First-principles data

YGa2AlN4 (space group No. 25) by r2SCAN -> average volume per atom 12.6 Å³/atom
In5GaAs4Sb2 (space group No. 25), substitutional aluminum impurity at the indium site (site 1 of 5), 1 in 10 by N12 (remark: doubtful: it includes the strain energy of another functional's geometry) -> substitution energy E_sub -0.16 eV
Y3RhNi (space group P21/m) by PBEsol -> E_f -0.50 eV atom⁻¹
MgTiO3 (space group No. 2), (100) facet, 15.1 Å film by r2SCAN+rVV10 -> IP 5.83 eV
MgCd4S3Se2 (space group No. 8), substitutional lithium impurity at the cadmium site (next to 4 Se), 1 in 12 by PBEsol -> calculated widest DOS gap near the Fermi level EF 0.956 eV, calculated gap between the highest occupied and lowest unoccupied levels 0.000 eV
BiRhBr6 (space group C2), sheet, 2 layers by r2SCAN+rVV10 -> calculated Eg 1.68 eV
Zr4MnRh3 (space group No. 123), substitutional tantalum impurity at the zirconium site (8-fold site), 1 in 16 by vdW-DF-C09 (remark: doubtful: it includes the strain energy of another functional's geometry) -> substitution energy E_sub 1.11 eV
Ta2Mo (space group P4/nmm), (100) surface, 8.0 Å film by r2SCAN -> γ_surf 3.13 J m-2
ordered Zr0.75Ti0.25O2 (space group No. 42), substitutional bismuth impurity at the zirconium site (4-fold site), 1 in 6 by MVS -> calculated widest DOS gap near the Fermi level EF 2.070 eV, calculated gap between the highest occupied and lowest unoccupied levels 0.195 eV
ordered In0.5Ga0.5S (space group No. 140) by r2SCAN -> a-axis length 7.882 Å, length of lattice vector c 5.900 Å, ρ_calc 4.505 g/cm³, mean nearest-neighbour distance 2.450 Å, mean In–neighbor distance (6 nearest neighbors) 2.967 Å
Sc3CuAl2, (101) thin film, about 12 Å thick ({310} on the underlying cubic axes), with Mg for the outermost Al by HSEsol -> work function φ 3.10 eV
MnRuNiGa (space group No. 216), neutral manganese antisite on the gallium site, 32-atom cell by r2SCAN -> mean radial shift ⟨Δr⟩ of the defect's first neighbours (negative if inward) 0.000 Å, largest displacement of a host atom 0.010 Å